First-principles data

At the r2SCAN level, MgVCoRu (F-43m) shows a partial DOS of V 3d states at EF per eV and V atom of 0.26, a partial DOS of Co 3d states at EF per eV and Co atom of 0.22 and a partial DOS of Ru 4d states at EF per eV and Ru atom of 0.13.
According to r2SCAN, Gd₃Cu₄Sn₄ (#71) has a Sn 5s orbital occupancy per atom of 1.4, an EF-referenced center of mass of the occupied Sn 5s partial DOS of -7.79 eV, a Sn 5p orbital occupancy per atom of 3.2 and an EF-referenced center of mass of the occupied Sn 5p partial DOS of -2.64 eV.